With B3LYP-D4/C-PCM, we obtain for the intermediate in the aqueous oxidation of the Ge-Si bond of Ge(OH)2-Si on an edge of a ten-atom cage cut from silicon and capped with H, as on a (100) face, with Si elsewhere (a cluster model of SiGe) by HO2⁻ (3 further explicit waters, etchant at 1 mol/L, multistep oxidation; at this point: with the bond whole) a Ge–Si(leaving group) distance of 2.772 angstrom.